DFT results

Q: What does r²SCAN + T-matrix and Boltzmann transport give for Sb replacing Ga (SbGa) in monoclinic Ga2O3 (octahedral Ga site, neutral charge state, defect concentration 1 × 10²⁰ cm⁻³) (remark: this method missed its lab check)?
A: The mean defect scattering rate of 1.5 THz phonons is 190 ns⁻¹, the mean defect scattering rate of 2 THz phonons is 32 ns⁻¹, the mean defect scattering rate of 3 THz phonons is 83 ns⁻¹, the mean defect scattering rate of 4 THz phonons is 87 ns⁻¹ and the mean defect scattering rate of 6 THz phonons is 71 ns⁻¹.

Q: What does PBEsol (partly with r²SCAN force constants) + T-matrix and Boltzmann transport give for Sb on P's site in zinc-blende AlP (space group F-43m) (neutral, 1e20 defects/cm³) (remark: the same calculation in r2SCAN missed its lab check)?
A: The mean defect scattering rate of 1 THz phonons is 0.70 ns⁻¹, the mean defect scattering rate of 1.5 THz phonons is 7.1 ns⁻¹, the mean defect scattering rate of 2 THz phonons is 100 ns⁻¹, the mean defect scattering rate of 3 THz phonons is 83 ns⁻¹, the mean defect scattering rate of 4 THz phonons is 71 ns⁻¹ and the mean defect scattering rate of 6 THz phonons is 59 ns⁻¹.

Task: estimate the r²SCAN + T-matrix and Boltzmann transport result for Pd replacing Si (PdSi) in 3C-SiC (space group F-43m, #216) (N_defect = 1e20 cm^-3, charge state +2, free-carrier scattering omitted) (remark: this method missed its lab check on dopants that give free carriers; the defect's scattering is probably a little low).
Answer: mean defect scattering rate of 2 THz phonons 0.96 ns⁻¹, mean defect scattering rate of 3 THz phonons 11 ns⁻¹, mean defect scattering rate of 4 THz phonons 360 ns⁻¹, mean defect scattering rate of 6 THz phonons 78 ns⁻¹, mean defect scattering rate of 8 THz phonons 75 ns⁻¹ and mean defect scattering rate of 12 THz phonons 90 ns⁻¹

Q: What does HSE06 (partly with r²SCAN force constants) + T-matrix and Boltzmann transport give for B at an interstitial site (B_i) in zinc-blende GaAs (N_defect = 1e20 cm^-3, charge state +1, free-carrier scattering omitted) (remark: the same calculation in r2SCAN missed its lab check on dopants that give free carriers; the defect's scattering is probably a little low; from a small supercell, whose images affect the defect strongly)?
A: The mean defect scattering rate of 0.5 THz phonons is 0.035 ns⁻¹, the mean defect scattering rate of 1 THz phonons is 0.94 ns⁻¹, the mean defect scattering rate of 1.5 THz phonons is 22 ns⁻¹, the mean defect scattering rate of 2 THz phonons is 85 ns⁻¹, the mean defect scattering rate of 3 THz phonons is 63 ns⁻¹ and the mean defect scattering rate of 4 THz phonons is 74 ns⁻¹.

Q: What does r²SCAN + T-matrix and Boltzmann transport give for Mg replacing In (MgIn) in zinc-blende InAs (space group F-43m, #216) (N_defect = 1e20 cm^-3, charge state -1, free-carrier scattering omitted) (remark: this method missed its lab check on dopants that give free carriers; the defect's scattering is probably a little low; the change in the bonds probably reaches beyond the atoms calculated; the host's gap nearly or wholly closes in this functional)?
A: The mean defect scattering rate of 0.5 THz phonons is 0.064 ns⁻¹, the mean defect scattering rate of 1 THz phonons is 1.6 ns⁻¹, the mean defect scattering rate of 1.5 THz phonons is 17 ns⁻¹ and the mean defect scattering rate of 2 THz phonons is 49 ns⁻¹.

Task: estimate the HSE06 (partly with r²SCAN force constants) + T-matrix and Boltzmann transport result for Si on Be's site in wurtzite BeO (space group P63mc) (charge +2, no free-carrier scattering, 1e20 defects/cm³) (remark: the same calculation in r2SCAN missed its lab check on dopants that give free carriers; the defect's scattering is probably a little low).
Answer: mean defect scattering rate of 3 THz phonons 0.41 ns⁻¹, mean defect scattering rate of 4 THz phonons 1.6 ns⁻¹, mean defect scattering rate of 6 THz phonons 13 ns⁻¹, mean defect scattering rate of 8 THz phonons 70 ns⁻¹, mean defect scattering rate of 12 THz phonons 85 ns⁻¹ and mean defect scattering rate of 16 THz phonons 180 ns⁻¹

Q: What does HSE06 (partly with r²SCAN force constants) + T-matrix and Boltzmann transport give for a B dopant on a Zn site in wurtzite zinc oxide (space group P63mc, hexagonal) (defect charge +1, concentration 1e20 cm⁻³, carrier-phonon scattering not included) (remark: the same calculation in r2SCAN missed its lab check on dopants that give free carriers; the defect's scattering is probably a little low)?
A: The mean defect scattering rate of 1.5 THz phonons is 2.0 ns⁻¹, the mean defect scattering rate of 2 THz phonons is 5.4 ns⁻¹, the mean defect scattering rate of 3 THz phonons is 43 ns⁻¹ and the mean defect scattering rate of 4 THz phonons is 67 ns⁻¹.

Q: What does PBEsol (partly with r²SCAN force constants) + T-matrix and Boltzmann transport give for Ni at an interstitial site (Ni_i) in diamond-cubic Ge (neutral, defect concentration 1 × 10²⁰ cm⁻³) (remark: the same calculation in r2SCAN missed its lab check; the host's gap nearly or wholly closes in this functional; rough, as an atom is too loosely held to be harmonic; sensitive to a small gap between the defect's levels)?
A: The mean defect scattering rate of 0.5 THz phonons is 0.021 ns⁻¹, the mean defect scattering rate of 1 THz phonons is 3.9 ns⁻¹, the mean defect scattering rate of 1.5 THz phonons is 22 ns⁻¹, the mean defect scattering rate of 2 THz phonons is 56 ns⁻¹, the mean defect scattering rate of 3 THz phonons is 74 ns⁻¹ and the mean defect scattering rate of 4 THz phonons is 7.5 ns⁻¹.

Task: estimate the r²SCAN + T-matrix and Boltzmann transport result for Bi on Al's site in α-Al2O3 (neutral, 1e20 defects/cm³) (remark: this method missed its lab check).
Answer: mean defect scattering rate of 2 THz phonons 10 ns⁻¹, mean defect scattering rate of 3 THz phonons 490 ns⁻¹, mean defect scattering rate of 4 THz phonons 230 ns⁻¹, mean defect scattering rate of 6 THz phonons 120 ns⁻¹, mean defect scattering rate of 8 THz phonons 150 ns⁻¹ and mean defect scattering rate of 12 THz phonons 220 ns⁻¹

Q: What does PBEsol (partly with r²SCAN force constants) + T-matrix and Boltzmann transport give for a substitutional Bi atom (BiSi) in diamond cubic Si (N_defect = 1e20 cm^-3, charge state +1, free-carrier scattering omitted) (remark: the same calculation in r2SCAN missed its lab check on dopants that give free carriers; from a small supercell, whose images affect the defect strongly)?
A: The mean defect scattering rate of 1 THz phonons is 2.5 ns⁻¹, the mean defect scattering rate of 1.5 THz phonons is 58 ns⁻¹, the mean defect scattering rate of 2 THz phonons is 560 ns⁻¹, the mean defect scattering rate of 3 THz phonons is 42 ns⁻¹, the mean defect scattering rate of 4 THz phonons is 57 ns⁻¹ and the mean defect scattering rate of 6 THz phonons is 73 ns⁻¹.

Task: estimate the r²SCAN + T-matrix and Boltzmann transport result for P replacing Zn (PZn) in ZnInGaO4 (space group R3m, #160) (ordered approximant, net defect charge +3 e, 1×10²⁶ defects/m³, e-ph scattering omitted) (remark: this method missed its lab check on dopants that give free carriers; the defect's scattering is probably a little low; the real, disordered material conducts heat much less well).
Answer: mean defect scattering rate of 0.5 THz phonons 0.15 ns⁻¹, mean defect scattering rate of 1 THz phonons 2.7 ns⁻¹, mean defect scattering rate of 1.5 THz phonons 19 ns⁻¹, mean defect scattering rate of 2 THz phonons 100 ns⁻¹, mean defect scattering rate of 3 THz phonons 110 ns⁻¹ and mean defect scattering rate of 4 THz phonons 130 ns⁻¹

Task: estimate the r²SCAN + T-matrix and Boltzmann transport result for Mn on C's site in C (space group Fd-3m) (charge -1, no free-carrier scattering, 1e20 defects/cm³) (remark: this method missed its lab check on dopants that give free carriers).
Answer: mean defect scattering rate of 4 THz phonons 1.0 ns⁻¹, mean defect scattering rate of 6 THz phonons 10 ns⁻¹, mean defect scattering rate of 8 THz phonons 220 ns⁻¹, mean defect scattering rate of 12 THz phonons 100 ns⁻¹, mean defect scattering rate of 16 THz phonons 130 ns⁻¹ and mean defect scattering rate of 24 THz phonons 110 ns⁻¹

Q: What does PBEsol (partly with r²SCAN force constants) + T-matrix and Boltzmann transport give for As replacing In (AsIn) in wurtzite InN (space group P6_3mc, #186) (N_defect = 1e20 cm^-3, charge state +2, free-carrier scattering omitted) (remark: the same calculation in r2SCAN missed its lab check on dopants that give free carriers; the defect's scattering is probably a little low; the host's gap nearly or wholly closes in this functional)?
A: The mean defect scattering rate of 0.5 THz phonons is 0.012 ns⁻¹, the mean defect scattering rate of 1 THz phonons is 0.20 ns⁻¹, the mean defect scattering rate of 1.5 THz phonons is 1.1 ns⁻¹, the mean defect scattering rate of 2 THz phonons is 4.8 ns⁻¹, the mean defect scattering rate of 3 THz phonons is 40 ns⁻¹ and the mean defect scattering rate of 4 THz phonons is 63 ns⁻¹.

Task: estimate the PBEsol (partly with r²SCAN force constants) + T-matrix and Boltzmann transport result for Sb replacing As (SbAs) in zinc-blende AlAs (space group F-43m, #216) (neutral, defect concentration 1 × 10²⁰ cm⁻³) (remark: the same calculation in r2SCAN missed its lab check).
Answer: mean defect scattering rate of 0.5 THz phonons 0.010 ns⁻¹, mean defect scattering rate of 1 THz phonons 0.24 ns⁻¹, mean defect scattering rate of 1.5 THz phonons 2.7 ns⁻¹, mean defect scattering rate of 2 THz phonons 41 ns⁻¹, mean defect scattering rate of 3 THz phonons 35 ns⁻¹ and mean defect scattering rate of 4 THz phonons 31 ns⁻¹

Task: estimate the PBEsol (partly with r²SCAN force constants) + T-matrix and Boltzmann transport result for La replacing B (LaB) in cubic BN (neutral, defect concentration 1 × 10²⁰ cm⁻³) (remark: the same calculation in r2SCAN missed its lab check; from a small supercell, whose images affect the defect strongly).
Answer: mean defect scattering rate of 3 THz phonons 12 ns⁻¹, mean defect scattering rate of 4 THz phonons 480 ns⁻¹, mean defect scattering rate of 6 THz phonons 110 ns⁻¹, mean defect scattering rate of 8 THz phonons 68 ns⁻¹, mean defect scattering rate of 12 THz phonons 100 ns⁻¹ and mean defect scattering rate of 16 THz phonons 140 ns⁻¹

Task: estimate the HSE06 (partly with r²SCAN force constants) + T-matrix and Boltzmann transport result for Se on Ge's site in zinc-blende GeSi (space group F-43m) (ordered model, charge +1, 1 unpaired electron, no free-carrier scattering, 1e20 defects/cm³) (remark: the same calculation in r2SCAN missed its lab check on dopants that give free carriers; leaves out scattering by the defect's spin or reorientation; from a small supercell, whose images affect the defect strongly; the real, disordered material conducts heat much less well).
Answer: mean defect scattering rate of 0.5 THz phonons 0.089 ns⁻¹, mean defect scattering rate of 1 THz phonons 1.7 ns⁻¹, mean defect scattering rate of 1.5 THz phonons 13 ns⁻¹, mean defect scattering rate of 2 THz phonons 82 ns⁻¹, mean defect scattering rate of 3 THz phonons 70 ns⁻¹ and mean defect scattering rate of 4 THz phonons 43 ns⁻¹